DFT results

## CNZr$_2$ in R$\bar{3}$m
r2SCAN results
T$_c$ (μ* = 0.10): 4.3 K
T$_c$ (μ* = 0.16): 1.2 K

## V2AlC MAX phase in P63/mmc
r2SCAN results
T$_c$ (μ* = 0.10): 0.64 K
T$_c$ (μ* = 0.16): 0.00 K

## Ga$_3$SiY$_2$ in Pmm2
r2SCAN results
T$_c$ (μ* = 0.10): 1.5 K
T$_c$ (μ* = 0.16): 0.50 K

## N$_4$Y$_3$Zr in Cmmm
r2SCAN results
T$_c$ (μ* = 0.10): 0.56 K
T$_c$ (μ* = 0.16): 0.00 K

## TiB in Pnma
r2SCAN results
T$_c$ (μ* = 0.10): 0.16 K
T$_c$ (μ* = 0.16): 0.00 K

## TaW$_3$ in P2/m
r2SCAN results
T$_c$ (μ* = 0.10): 0.00 K
T$_c$ (μ* = 0.16): 0.00 K

## AlIrRhY$_2$ in Imm2
r2SCAN results
T$_c$ (μ* = 0.10): 2.0 K
T$_c$ (μ* = 0.16): 0.67 K

## L12 lanthanum tristannide in Pm$\bar{3}$m
PBEsol with spin–orbit coupling results
T$_c$ (μ* = 0.10): 4.6 K
T$_c$ (μ* = 0.16): 2.6 K

## GeNi$_2$Si in Pmn2$_1$
r2SCAN results
T$_c$ (μ* = 0.10): 0.00 K
T$_c$ (μ* = 0.16): 0.00 K

## C$_2$CoY in Amm2
r2SCAN results
T$_c$ (μ* = 0.10): 0.00 K
T$_c$ (μ* = 0.16): 0.00 K

## Y2Ga2Te in R-3m
r2SCAN results
T$_c$ (μ* = 0.10): 0.00 K
T$_c$ (μ* = 0.16): 0.00 K

## LaAg2Si2 in I4/mmm
r2SCAN results
T$_c$ (μ* = 0.10): 0.00 K
T$_c$ (μ* = 0.16): 0.00 K

## CGe$_6$Zr$_{10}$ in P$\bar{3}$1m
r2SCAN results
T$_c$ (μ* = 0.10): 0.45 K
T$_c$ (μ* = 0.16): 0.00 K

## antifluorite diiridium phosphide
PBEsol with spin–orbit coupling results
T$_c$ (μ* = 0.10): 0.00 K
T$_c$ (μ* = 0.16): 0.00 K

## As$_4$Zr$_7$ in C2/m
PBEsol results
T$_c$ (μ* = 0.10): 1.2 K
T$_c$ (μ* = 0.16): 0.26 K

## Ge$_7$Sc$_3$ in Cmmm
r2SCAN results
T$_c$ (μ* = 0.10): 2.3 K
T$_c$ (μ* = 0.16): 0.75 K